Simulation summary

Formula & Symmetry & Method & Remark & Structural energy difference relative to the C2/m form [meV atom⁻¹] \\
\hline
MgZnO2 & P3m1 & r²SCAN+D4 & - & 20.17 \\
PdNi & Pm-3m & MACE-MPA-0 (machine-learned potential) & - & 41.70 \\
SiGe & No. 194 & PET-MAD-S 1.6 (machine-learned potential) & - & 490.7 \\
ilmenite-type zinc metasilicate & No. 148 & MACE-MPA-0 (machine-learned potential) & - & -69.90 \\
bismuth monoiodide (BiI) & No. 221 & LDA & doubtful: it includes the strain energy of another functional's geometry & 450.4 \\
zirconia (ZrO$_2$) & No. 62 & r2SCAN & doubtful: it includes the strain energy of another functional's geometry & 130.2 \\
bcc bismuth & - & LAK & doubtful: it includes the strain energy of another functional's geometry & 184.9 \\
As2SeTe2 & R-3m & PBE+D3 & doubtful: it includes the strain energy of another functional's geometry & -74.47 \\